Computed values

r2SCAN+rVV10 predicts that the 237Np Mössbauer spectrum of K3NaNp2S6 (C2/m) has an isomer shift against NpAl2 (Np) of -4 mm/s.

r2SCAN predicts that Np-237 Moessbauer spectrometry of TiNpCdO<sub>6</sub> (P-31c) has an isomer shift against NpAl2 (Np) of -60 mm/s.

r2SCAN gives the 237Np Mössbauer spectrum of LiHgNpO5 (C2/c) an isomer shift against NpAl2 (Np) of -80 mm/s, a quadrupole coupling (Np) of 228.34 mm/s, a field gradient Vzz (Np) of 117 ×10²¹ V/m² and a field gradient's asymmetry (Np) of 0.12.

r2SCAN gives the 237Np Mössbauer spectrum of WNpCsO6 (No. 74) an isomer shift against NpAl2 (Np) of -39 mm/s.

r2SCAN predicts that Np-237 Moessbauer spectrometry of NpPb<sub>2</sub>O<sub>5</sub> (Immm) has an isomer shift against NpAl2 (Np) of -61 mm/s.

r2SCAN+rVV10 gives the 237Np Mössbauer spectrum of RbNpH2Br8 (P-1) an isomer shift against NpAl2 (Np) of -19 mm/s.

r2SCAN+rVV10 gives Np-237 Moessbauer spectrometry of SnNpRb<sub>2</sub>Se<sub>4</sub> (P2/m) an isomer shift against NpAl2 (Np) of 3 mm/s.

r2SCAN predicts that the 237Np Mössbauer spectrum of NpCoPb2O8 (No. 65) has an isomer shift against NpAl2 (Np) of -59 mm/s.